1. intergranular diffusion of phosphorus along the Σ5(310)[001] symmetrical tilt boundary of bcc molybdenum: GGA-PBEsol (remark: the same calculation in r2SCAN missed its lab check) excess energy of P on a substitutional site over the most favorable P configuration there 0.37 eV, interstitial or interstitialcy P defect energy, with the most stable P state there as zero 0.00 eV
2. intergranular phosphorus diffusion along the Σ3(112)[1-10] symmetrical tilt boundary in fcc rhodium: GGA-PBEsol (remark: the same calculation in r2SCAN missed its lab check) excess energy of P on a substitutional site over the most favorable P configuration there 0.52 eV, excess energy of the P_Rh–V_Rh defect complex over the most favorable P state there 1.66 eV, interstitial or interstitialcy P defect energy, with the most stable P state there as zero 0.00 eV
3. P transport along the (20-21)/[1-210] symmetric tilt grain boundary in hexagonal close-packed Ru: RPBE (remark: the same calculation in r2SCAN missed its lab check) excess energy of P on a substitutional site over the most favorable P configuration there 0.00 eV, excess energy of the P_Ru–V_Ru defect complex over the most favorable P state there 1.22 eV, interstitial or interstitialcy P defect energy, with the most stable P state there as zero 1.21 eV
4. P diffusion along the coincidence interface of Rh(111) with O-terminated α-quartz SiO2(0001), matched at 13:4 surface cells, rotated by 13.9°, SiO2 strained by -1.5% and -1.5%: GGA-PBEsol (remark: the same calculation in r2SCAN missed its lab check; an idealized interface) excess energy of P on a substitutional site over the most favorable P configuration there 0.08 eV, excess energy of the P_Rh–V_Rh defect complex over the most favorable P state there 0.27 eV